Q: What does r2SCAN molecular dynamics give for one impact of a neutral 25 eV Ar atom on (110) face of tungsten, initially clean, with 14.2 F per nm² added (normal incidence (θ = 0°), target point 0.1 Å from the highest W atom, passing 1.27 Å from F 1.6 Å above the top and 1.48 Å from F 1.6 Å above the top, slab held at 0 K, depth below the uppermost host atom (negative values above it)) (remark: one trajectory, not a mean)?
A: The kinetic energy of the projectile (at 55 fs) is 2.54 eV, the kinetic energy of the projectile (at 74 fs) is 2.46 eV, the kinetic energy of the projectile (at 92.6 fs) is 2.40 eV and the kinetic energy of the projectile (at 113.1 fs) is 2.42 eV.

Q: What does r2SCAN molecular dynamics give for one impact of a neutral 50 eV Ar atom on freestanding graphene (perpendicular impact on a slab at 0 K, lateral offsets of 0.76 and 0.86 Å from two uppermost C atoms, depth positive below the highest host atom and negative above) (remark: one trajectory, not a mean)?
A: The kinetic energy of the projectile (at 0.8 fs) is 50.02 eV, the kinetic energy of the projectile (at 5 fs) is 49.71 eV, the kinetic energy of the projectile (at 9.2 fs) is 47.06 eV, the kinetic energy of the projectile (at 13.7 fs) is 36.32 eV, the kinetic energy of the projectile (at 18 fs) is 21.06 eV and the kinetic energy of the projectile (at 19.3 fs) is 17.04 eV.

Q: What does r2SCAN molecular dynamics give for one impact of a neutral 75 eV Ar atom on dimerized Si(100) (2×1) with a single F chemisorbed on every dimer atom (incident normally, aim point 0.1 Å from the uppermost atom, F, path passing F 1.5 Å above the top at 0.11 Å and Si at the top at 0.60 Å, slab at 0 K, depth is distance below the host's highest atom, negative above it) (remark: one trajectory, not a mean)?
A: The kinetic energy of the projectile (at 0.7 fs) is 75.01 eV, the kinetic energy of the projectile (at 4.1 fs) is 74.85 eV, the kinetic energy of the projectile (at 7.5 fs) is 72.78 eV, the kinetic energy of the projectile (at 11.1 fs) is 58.15 eV, the kinetic energy of the projectile (at 14.5 fs) is 27.63 eV and the kinetic energy of the projectile (at 16.4 fs) is 14.68 eV.

Task: estimate the r2SCAN molecular dynamics result for one impact of a neutral 25 eV F atom on fluorinated monoclinic HfO2(-111), with 18.3 F per nm² (incident along the normal, aimed at a point 0.1 Å from the highest Hf atom, on a line that passes 0.54 Å from F 1.8 Å above the top and 0.10 Å from Hf at the top, slab at 0 K, depths below the host's highest atom, negative above it) (remark: one trajectory, not a mean).
Answer: kinetic energy of the projectile (at 25.7 fs) 9.41 eV, kinetic energy of the projectile (at 33.2 fs) 6.47 eV, kinetic energy of the projectile (at 56.8 fs) 1.99 eV, kinetic energy of the projectile (at 114.6 fs) 0.45 eV, kinetic energy of the projectile (at 142.3 fs) 0.54 eV and kinetic energy of the projectile (at 225.9 fs) 0.15 eV

Task: estimate the r2SCAN molecular dynamics result for one impact of a neutral 25 eV Ne atom on amorphous SiO2 slab bearing 1.4 free OH groups per square nanometer (incident along the normal, aimed at a point 0.1 Å from the highest Si atom, on a line that passes 1.28 Å from O at the top and 1.96 Å from H 0.1 Å above the top, slab at 0 K, depths below the host's highest atom, negative above it) (remark: the total energy wasn't well conserved; one trajectory, not a mean; a learned potential made the glass).
Answer: kinetic energy of the projectile (at 0.8 fs) 25.00 eV, kinetic energy of the projectile (at 5.1 fs) 24.72 eV, kinetic energy of the projectile (at 9.3 fs) 22.63 eV, kinetic energy of the projectile (at 14 fs) 16.01 eV, kinetic energy of the projectile (at 18.7 fs) 5.71 eV and kinetic energy of the projectile (at 21.2 fs) 3.71 eV

Task: estimate the r2SCAN molecular dynamics result for one impact of a neutral 5 eV O atom on rearranged form of amorphous Si3N4 with F and NH (incident along the normal, on a line that passes 1.77 Å from H 0.7 Å above the top and 1.30 Å from N at the top, slab at 0 K, at the moment of the greatest force on the projectile) (remark: the total energy wasn't well conserved; one trajectory, not a mean; a learned potential made the glass).
Answer: kinetic energy of the projectile 1.40 eV